Simulation summary

- gas-phase oxidative addition TaHCp2 + CH4 → TaH2(CH3)Cp2: PW6B95-D3(BJ)//ωB97X-D3(BJ) (remark: the same calculation in ωB97M-V missed its lab check on activation energies; strong spin-orbit coupling is left out) activation enthalpy at 298 K (from separated reactants, singlet path) 22.8 kJ/mol
- clean Si(111)-2×2 with adatoms, reaction SiF4(g) → SiF3* + F* (dissociative adsorption; SiF3 goes to the Si rest atom and F to the Si adatom) at an adatom and the nearest rest atom (bare Si and bare Si), 1.54 nm² cell: RPBE//r²SCAN+rVV10 (remark: r2SCAN+rVV10 missed its lab check on barriers) activation barrier (from the adsorbed state) 0.54 eV, transition-state energy (relative to the separated reactants) 0.63 eV, reverse barrier 1.83 eV, overall barrier (largest rise from any state to a later one) 0.63 eV
- amorphous indium gallium zinc oxide with an atomic ratio of In:Ga:Zn = 1:3:2, O atom (bonded to 2 In and 1 Ga; to 2 In and 2 Ga without the defect; 3.89 Å from the defect) at an O vacancy holding one H (charge -1; as H on metal; the missing O was bonded to 2 Ga and 1 Zn; nearest metals Ga at 1.5 Å, Ga at 1.6 Å, Zn at 2.0 Å, Ga at 3.5 Å and Zn at 3.5 Å): r2SCAN meta-GGA (remark: such values missed their lab check; a learned potential made the glass; metals trap two of the electrons, and in HSE06 such forms are almost never as stable as charge +1; the sign means little, as η is near 1) quadrupole coupling C_Q of ¹⁷O -3.49 MHz, field-gradient asymmetry η 0.99
- sapphire (Al$_2$O$_3$), silicon dopant on an aluminum site adjacent to an yttrium dopant on an aluminum site (Si$_{\mathrm{Al}}$–Y$_{\mathrm{Al}}$), charge 0, spin 1/2, about C3 symmetry, nucleus: Si with 3 O at 1.71 Å, part of the defect and with the most spin: PBEsol on HSE06 geometries (remark: this charge is never the stable one; the isotropic part lacks core polarization) isotropic ²⁹Si hyperfine coupling a -1770 MHz, axial ²⁹Si hyperfine coupling b (A∥ = a + 2b) -42.8 MHz
- interstitial C at the Σ7 (321)[-111] symmetric tilt grain boundary in bcc W, coverage of 1 C per 0.38 nm² of grain boundary, loaded in tension perpendicular to the boundary at 0 K without Poisson contraction, 60-site bicrystal supercell with a smallest lateral dimension of 5.5 Å and boundaries separated by 13 Å, strain referenced to the pristine bicrystal's length: r2SCAN meta-GGA (remark: not fully relaxed) radius of the largest void, to the nearest nucleus (at 21% strain) 3.0 Å, largest lateral slip between neighbouring atoms (at 21% strain) 2.0 Å
- Mg-Zr co-doped h-BN-like AlN (8.33% Mg, 8.33% Zr of cation sites), constrained to be planar, on a wurtzite-phase (0001) template at -2% epitaxial strain, single quasirandom Al$_{40}$Mg$_4$Zr$_4$N$_{48}$ supercell: r²SCAN+rVV10 effective coordination number of Al 3.3, mean bond length of Al 1.791 Å, effective coordination number of Mg 3.7, mean bond length of Mg 1.940 Å, effective coordination number of Zr 3.9, mean bond length of Zr 1.990 Å
- near-interface N_O in an a-HfO$_2$/a-InGaZn$_4$O$_7$ stack, 2.8 Å from interface 2 in a-HfO$_2$, coordinated by 3 Hf and 1 Zn: r2SCAN meta-GGA (remark: one site in one model; a metastable level in HSE06; not converged with the cell's size; the same calculation in HSE06 missed its lab check) transition level above valence band of amorphous InGaZn4O7 (0/-1) 0.97 eV
- gas-phase dissociative ionization e⁻ + AuMe(PF3) → AuMe⁺ + PF3 + 2 e⁻: CCSD(T)//ωB97X-D3(BJ) (remark: not checked against measurements) thermochemical threshold energy at 0 K 10.90 eV